Within r²SCAN ΔSCF, N_{C}–N_{C} in 4H-SiC (4H polytype, charge 0, on the C site with 4 Si at 1.89 Å and the C site with 4 Si at 1.88 to 1.90 Å, atom: N with 3 Si at 1.79 to 1.80 Å, part of the defect) (remark: such values missed their lab check) is found to have a N 1s core-level binding energy shift relative to substitutional N on the C site in charge state +1 of -1.69 eV, an initial-state component of the N 1s XPS chemical shift, referenced to nitrogen substituting for carbon in the +1 charge state of -1.80 eV and a final-state component of the N 1s CLS (vs. N_C with q = +1) of 0.11 eV. An N atom (bonded to 2 C and Sn; one of 2 alike) of intact adsorbed Sn(NMe2)4 on clean (001)-oriented C54 TiSi₂ surface (0.64 nm⁻² coverage) was studied in RPBE ΔSCF on r²SCAN+rVV10 geometries (remark: not checked against measurements; the thin slab distorts; the surface is metastable, as it has a lower form; partly dissociated, with a bond stretched by over 18%; at best metastable, as a reacted form is lower), where its Fermi-referenced nitrogen 1s binding energy plus the adsorbate-free surface's work function, minus the 1s binding energy of nitrogen bonded to 2 C and Sn in gaseous Sn(NMe2)4 equals -1.86 eV. Within r²SCAN ΔSCF on r²SCAN+rVV10 geometries, an N atom (bonded to 2 C and Ta, and to Si of the surface) of intact adsorbed Ta(NMe2)5 on pristine CoSi₂(111) terminated by a complete Si–Co–Si triple layer (0.91 nm⁻² coverage) (remark: not checked against measurements; at best metastable, as a reacted form is lower) is found to have a core-level N 1s binding-energy shift (relative to N bonded to 2 C and Ta in gaseous Ta(NMe2)5, a mean over 5 such atoms, after adding the adsorbate-free surface's work function) of 1.38 eV, an initial-state part of the N 1s shift (relative to N bonded to 2 C and Ta in gaseous Ta(NMe2)5, a mean over 5 such atoms, after adding the adsorbate-free surface's work function) of 3.35 eV and a final-state (screening) part of the N 1s shift (relative to N bonded to 2 C and Ta in gaseous Ta(NMe2)5, a mean over 5 such atoms, after adding the adsorbate-free surface's work function) of -1.97 eV. An N atom (bonded to 1 Si at 1.86 Å and 5 Ti at 2.10 to 2.45 Å; bonded to the added Si; 0.9 Å into the electrode from the electrode's outer plane that the polarization points towards) at Si on Ti's site (in the electrode's outer plane that the polarization points towards) in a stack of orthorhombic Hf₀.₅Zr₀.₅O₂ thin film between (111)-oriented TiN electrodes, with 5.6 additional oxygen atoms per square nanometer was studied in r²SCAN ΔSCF (remark: atoms' shifts narrowly missed their lab check; one small model of the interface; the oxide has a head-to-head domain wall), where its N 1s CLS vs. the same atom with the defect absent equals -0.13 eV. An N atom (in C2H8N, which has no bond to the surface; bonded to 2 H and 2 C; donating 2 H bonds to S) of reacted HNMe2 (turned into C2H8N (with H from the slab, with no bond to the surface)) on zinc-blende ZnS(110), with one H2S for each top Zn, a third of them split into SH and H (coverage 0.82 per nm²) was studied in PBEsol ΔSCF on r²SCAN+rVV10 geometries (remark: not checked against measurements; the surface is metastable, as it has a lower form; other products may be lower), where its N 1s binding energy shift referenced to N bonded to H and 2 C in gaseous HNMe2 equals 1.71 eV. An N atom (bonded to 2 C, and to Ga of the surface) of intact adsorbed pyridine on bare β-Ga2O3(010) (coverage 0.73 per nm²) was studied in HSE06 ΔSCF on r²SCAN+rVV10 geometries (remark: not checked against measurements; the surface is metastable, as it has a lower form; less sure, as electrons probably drifted into a level that the hole pulls down), where its N 1s BE shift from N bonded to 2 C in gaseous pyridine equals 1.75 eV. An N atom (bonded to 4 Ti at 2.05 to 2.10 Å and 1 La at 2.52 Å; bonded to the added La; in the electrode's outer plane) at La on Ti's site (1.0 Å outside the electrode's outer plane) in a stack of TiN(001)/HfO₂(010)/TiN(001) heterostructure with HfO₂ in the monoclinic phase was studied in LAK ΔSCF on r²SCAN geometries (remark: atoms' shifts narrowly missed their lab check; one small model of the interface; the stack has a lower, rebuilt form; includes a wider rearrangement of the stack), where its N 1s CLS vs. the same atom with the defect absent equals -0.45 eV. Within PBEsol ΔSCF on HSE06 geometries, an N atom (bonded to 2 Si at 1.68 to 1.72 Å and 1 Al at 1.86 Å; bonded to the added Al; 2.9 Å into the amorphous Si3N4 from the interface) at a Si dangling bond (backed by three N) with Al in place of the Si (charge -1; spin moment 1 μB; 2.1 Å into the amorphous Si3N4 from the interface) in a stack of SiO₂/Si₃N₄ interface (remark: atoms' shifts narrowly missed their lab check; one small model of the interface; the mean of any spin-split line) is found to have a N 1s CLS vs. the same atom with the defect absent of -1.54 eV. Within r²SCAN ΔSCF on r²SCAN+rVV10 geometries, an N atom (in C9H17N2Zr; bonded to 2 C and Zr, and to Hf of the surface; one of 2 alike) of the adsorbed product of the step O-H* + ZrCp(NMe2)3 → O-Zr(C5H5)(NMe2)2* + HNMe2 on monoclinic HfO₂(001) hydroxylated to 7.6 bridged OH groups/nm² (0.95 nm⁻² coverage) (remark: not checked against measurements; the product may have lower forms) is found to have a N 1s core-level binding-energy shift relative to N bonded to 2 C and Zr in gaseous ZrCp(NMe2)3, averaged over 3 such atoms of -0.08 eV, an initial-state part of the N 1s shift (relative to N bonded to 2 C and Zr in gaseous ZrCp(NMe2)3, a mean over 3 such atoms) of 1.00 eV and a final-state (screening) part of the N 1s shift (relative to N bonded to 2 C and Zr in gaseous ZrCp(NMe2)3, a mean over 3 such atoms) of -1.08 eV. An N atom (bonded to 1 H at 1.02 Å and 2 Si at 1.71 to 1.76 Å; 2.9 Å from the defect's centre; 5.6 Å into the amorphous Si3N4 from the other interface) at an N vacancy (charge +1; 3.6 Å into the amorphous Si3N4 from the interface) in a stack of Si3N4 on Si(111) was studied in PBEsol ΔSCF on HSE06 geometries (remark: atoms' shifts narrowly missed their lab check; one small model of the interface; atoms move off their sites), where its N 1s binding energy shift relative to the average inside the defect-free amorphous Si₃N₄ equals 1.56 eV, its ΔE_init(N 1s) relative to the mean binding energy inside defect-free a-Si₃N₄ equals 1.44 eV and its core-hole relaxation contribution to the N 1s chemical shift vs. the defect-free a-Si₃N₄ interior average equals 0.12 eV. Within PBEsol ΔSCF on HSE06 geometries, an N atom (bonded to 1 H at 1.00 Å and 3 Ga at 1.96 Å; bonded to the added H; 1.4 Å into the GaN from the interface at the Ga face (0001) of GaN) at interstitial H (charge +1; 2.4 Å into the GaN from the interface at the Ga face (0001) of GaN) in a stack of pseudomorphic Al0.25Ga0.75N on GaN(0001) (remark: atoms' shifts narrowly missed their lab check; one small model of the interface; the alloy is an ordered stand-in) is found to have a N 1s CLS vs. the same atom with the defect absent of 1.09 eV, a N 1s binding-energy shift excluding final-state screening, vs. the same atom with no defect of 0.70 eV and a N 1s ΔBE, final-state part (with defect minus without, same atom) of 0.39 eV. An N atom (bonded to 2 C and Zr) of intact adsorbed ZrCp(NMe2)3 on amorphous SiO₂ after drying, with 1.4 free OH/nm² and exposed, strained Si centers (0.69 nm⁻² coverage) was studied in r²SCAN ΔSCF on r²SCAN+rVV10 geometries (remark: not checked against measurements; one small patch, and a learned potential made the glass; the surface is metastable, as it has a lower form; partly dissociated, with a bond stretched by over 18%; at best metastable, as a reacted form is lower), where its N 1s core-level binding-energy shift relative to N bonded to 2 C and Zr in gaseous ZrCp(NMe2)3, averaged over 3 such atoms equals 1.66 eV, its initial-state part of the N 1s shift (relative to N bonded to 2 C and Zr in gaseous ZrCp(NMe2)3, a mean over 3 such atoms) equals 2.38 eV and its final-state (screening) part of the N 1s shift (relative to N bonded to 2 C and Zr in gaseous ZrCp(NMe2)3, a mean over 3 such atoms) equals -0.72 eV.